With r2SCAN+rVV10 on r2SCAN geometries, we obtain for one impact of a neutral 25 eV Ar atom on Si(100)-(2×1), with one H on each dimer atom, after adding 5.1 HF per nm² (normal incidence, b(F) = 1.55 Å and b(Si) = 1.44 Å, with F 0.4 Å above and Si 0.5 Å below the top, T_s = 0 K, taken at maximum projectile force) (remark: not checked against measurements; one trajectory, not a mean) a potential energy relative to the slab at rest and the projectile at infinity of 4.12 eV.

Calculations on one impact of a neutral 15 eV Ar atom on CH₃-functionalized amorphous SiO₂ (4.1 Si-CH₃ per nm²) (incident along the normal, aimed at a point 0.1 Å from the highest Si atom, on a line that passes 1.28 Å from H 1.7 Å above the top and 1.40 Å from C 0.8 Å above the top, slab at 0 K, at the moment of the greatest force on the projectile) with PBEsol on r2SCAN geometries (remark: not checked against measurements; one trajectory, not a mean; a learned potential made the glass) yield a potential energy relative to the slab at rest and the projectile at infinity of 7.85 eV.

With RPBE on r2SCAN geometries, we obtain for one impact of a neutral 25 eV Ar atom on unterminated α-Al₂O₃(0001) (incident along the normal, on a line that passes 0.74 Å from O 0.1 Å below the top and 1.36 Å from Al at the top, slab at 0 K, at the moment of the greatest force on the projectile) (remark: not checked against measurements; one trajectory, not a mean) a potential energy relative to the slab at rest and the projectile at infinity of 11.73 eV.

With r2SCAN+rVV10 on r2SCAN geometries, we obtain for one impact of a neutral 15 eV Ar atom on chlorinated monoclinic HfO₂(1̄11) with 2.3 terminal and 6.9 bridging Cl per nm² (incident along the normal, aimed at a point 0.1 Å from the highest atom, which is Cl, on a line that passes 0.07 Å from Cl 2.1 Å above the top and 0.70 Å from Hf 0.2 Å below the top, slab at 0 K, at the moment of the greatest force on the projectile) (remark: not checked against measurements; one trajectory, not a mean) a potential energy relative to the slab at rest and the projectile at infinity of 7.82 eV.